Compound	Case	Functional	Remark	Molecular adsorption energy (negative if bound) [eV]
bare TiN(100) surface	Mo(CO)6 adsorbed on a full inhibitor layer of pyrrole (bound by pyrrole → C4H4N* + ½ H2; 3.9 per nm²), 1.78 nm² periodic slab model	rev-vdW-DF2//r2SCAN+rVV10	not checked against measurements; the inhibitors move aside, over an unknown barrier	-0.33
OH-covered wurtzite CoO(0001) (5.7 bridging OH/nm²) as a model for the native oxide on Co	bis(acetylacetonato)dicarbonylruthenium adsorbed, 1.40 nm² periodic slab model	HSE06-D3(BJ)//r2SCAN+rVV10	not checked against measurements; a lower, reacted state exists	-1.03
Si(110), with one H on each top Si atom	Ge2H6 adsorbed, 1.25 nm² cell	HSE06-D3(BJ)//r2SCAN+rVV10	not checked against measurements	-0.37
Ru (0001), bare	bis(ethylcyclopentadienyl)ruthenium adsorbed on a full inhibitor layer of butyl(dimethylamino)dimethylsilane (bound by SiMe2(nBu)(NMe2) → SiC8H20N* + ½ H2; 1.9 per nm²), 1.57 nm² periodic slab model	rev-vdW-DF2//r2SCAN+rVV10	not checked against measurements	-0.66
SiOCH model surface of methylated a-SiO2 (2.8 Si-CH3/nm², 1.4 OH/nm²)	TiI4 adsorbed on a full inhibitor layer of (dimethylamino)trimethylsilane (bound by SiMe3(NMe2) + H* → SiC3H9* + C2H7N; 0.7 per nm²), 1.45 nm² periodic slab model	optB88-vdW//r2SCAN+rVV10	not checked against measurements; one patch of a glass that a learned potential made; the slab may have a lower form	-0.83
a-Al2O3 with a surface OH coverage of 7.2 per nm²	MoO2Cl2 adsorbed on a full inhibitor layer of (dimethylamino)dimethyl(octyl)silane (bound by SiMe2(nOct)(NMe2) + H* → SiC10H23* + C2H7N; 2.7 per nm²), less one molecule per cell,, 1.11 nm² periodic slab model	optB88-vdW//r2SCAN+rVV10	not checked against measurements; it binds more strongly between the inhibitors; one patch of a glass that a learned potential made; the slab has a lower form	-0.67
Cu (111), bare	bis(diethylamino)silane adsorbed on a full inhibitor layer of butanethiol (bound by BuSH → C4H9S* + ½ H2; 6.1 per nm²), 1.48 nm² periodic slab model	r2SCAN+rVV10	not checked against measurements	-0.46
bare W(110)	MoO2Br2 adsorbed on a full inhibitor layer of (dimethylamino)trimethylsilane (bound by SiMe3(NMe2) → SiC5H14N* + ½ H2; 2.0 per nm²), 1.48 nm² cell	r2SCAN+rVV10	not checked against measurements	-4.67
bare amorphous HfO2	(cyclopentadienyl)tris(dimethylamido)hafnium adsorbed, 1.19 nm² cell	rev-vdW-DF2//r2SCAN+rVV10	this method missed its lab check on desorption; crowded by its periodic images; one patch of a glass that a learned potential made	-2.55
bare C54-TiSi2(001)	H2O adsorbed on a full inhibitor layer of aniline (bound by aniline → C6H6N* + H*; 4.5 per nm²), 1.57 nm² cell	r2SCAN+rVV10	this method missed its lab check on layers' densities and losses; the slab has a lower form	-0.93
β-Si3N4(0001) surface terminated with 6.0 Si-H and 6.0 NH groups per nm²	(cyclopentadienyl)tris(dimethylamido)hafnium adsorbed, 1.50 nm² periodic slab model	rev-vdW-DF2//r2SCAN+rVV10	not checked against measurements	-0.67
amorphous WO3 with 4.1 OH per nm² (a model of tungsten's native oxide)	H2O adsorbed on a full inhibitor layer of ethanol (bound by EtOH + OH* → C2H5O* + H2O; 3.4 per nm²), 1.46 nm² cell	r2SCAN+rVV10	this method missed its lab check on layers' densities and losses; one patch of a glass that a learned potential made	-0.62